Simulation summary

- coincidence interface of Ir(111) with Ti-terminated TiN(111), near-coincidence 16:13 cell, rotated through 13.9°, TiN layer under 0.8% and 0.8% in-plane strain: DFT-r2SCAN (remark: an idealized interface) shortest Ir–N interatomic distance across the interface 3.36 Å, shortest Ir–Ti interatomic distance across the interface 2.41 Å